Q: What does r2SCAN+rVV10 give for the (111) facet of cubic Sn2Os8Nb3Sc3 in Pm-3m?
A: The specific surface energy is 3.05 J m-2.